| Compound | System | Theory | Result |
|---|---|---|---|
| intermediate of the gas-phase protolysis RuCp2 + PH3 → Ru(PH2)Cp + CpH | singlet, whose only reacting bonds are the old Ru-C and the new Ru-P, off the path | ωB97X-D3(BJ) | H-C distance (bond that the reaction forms) 2.45 Å; H-C Mayer bond order (bond that the reaction forms) 0.00 |
| transition state of the gas-phase protolysis Pt(CH3)3Cp + HI → Pt(CH3)2CpI + CH4 | singlet path, step 1 of 2 | ωB97X-D3(BJ) | H-C distance (bond that the reaction forms) 1.37 Å; H-C Mayer bond order (bond that the reaction forms) 0.41 |
| TS of the protolysis W(CH3)6(g) + HCOOH(g) → W(HCOO)(CH3)5(g) + CH4(g) | singlet path | ωB97X-D3(BJ) | H-C distance (forming bond) 1.42 Å; H-C Mayer bond order (forming bond) 0.39 |